Computed values

Sm2Te3 (Pnma) | r2SCAN meta-GGA | shear modulus of elasticity 28 GPa | Young's modulus of elasticity 72 GPa
Mg(OH)F (Pnma) | r2SCAN meta-GGA | shear modulus of elasticity 50 GPa | Young's modulus of elasticity 122 GPa
Y2CuAl3 (Cm) | r2SCAN meta-GGA | shear modulus of elasticity 57 GPa | Young's modulus of elasticity 138 GPa
SrLa2WO7 (P21/c) | r2SCAN meta-GGA | shear modulus of elasticity 53 GPa | Young's modulus of elasticity 137 GPa
1T-VCl2 (P-3m1) | r2SCAN+rVV10 | shear modulus of elasticity 14 GPa | Young's modulus of elasticity 36 GPa
Cu5MgO8 (I-4m2) | r2SCAN+U | shear modulus of elasticity 65 GPa | Young's modulus of elasticity 174 GPa
Ti3Se4 (C2/m) | r2SCAN meta-GGA | shear modulus of elasticity 43 GPa | Young's modulus of elasticity 107 GPa
SrGe2 (I41/amd), no spin | r2SCAN meta-GGA | shear modulus of elasticity 24.9 GPa | Young's modulus of elasticity 63.7 GPa
BeSiAsP (I212121) | r2SCAN meta-GGA | shear modulus of elasticity 70 GPa | Young's modulus of elasticity 167 GPa
SrCu4Si (Cmmm) | r2SCAN meta-GGA | shear modulus of elasticity 44 GPa | Young's modulus of elasticity 116 GPa
SrSb2O(BO3)2 (P63/m) | r2SCAN+rVV10 | shear modulus of elasticity 24 GPa | Young's modulus of elasticity 63 GPa
Gd2AsO5 (P4/n) | r2SCAN meta-GGA | shear modulus of elasticity 76 GPa | Young's modulus of elasticity 194 GPa
LiGdMo2O8 (P2/c) | r2SCAN+U | shear modulus of elasticity 35 GPa | Young's modulus of elasticity 92 GPa
Tl2HfTe3 (P21/m) | r2SCAN+rVV10 | shear modulus of elasticity 17 GPa | Young's modulus of elasticity 43 GPa
Ni2GeO4 (Fd-3m) | r2SCAN meta-GGA | shear modulus of elasticity 89 GPa | Young's modulus of elasticity 233 GPa
RbIn2As2 (P63/mmc) | r2SCAN+rVV10 | shear modulus of elasticity 19 GPa | Young's modulus of elasticity 48 GPa